r2SCAN predicts that a •Si≡C_3 centre near the polar-face 4H-SiC/SiO$_{2}$ interface (0.8 Å into the 4H-SiC from interface 1, the Si face, (0001), of 4H-SiC against SiO2, total charge 0, reaction: Si• + HF → Si-F + H) (remark: one path at one site in one model; the released atom ends up bonded, not free; more than one step, with one saddle converged; not checked against measurements) has an energy of the transition state relative to the neutral dangling bond alone and HF in the gas of 0.73 eV.